NH/TiN(111) (1 ML, adsorbed at the next-layer N sites), tetrakis(tert-butoxo)hafnium adsorbed, slab cell with a surface area of 1.47 nm² / rev-vdW-DF2//r2SCAN+rVV10 (remark: not checked against measurements) / molecular adsorption energy (negative if bound): -0.87 eV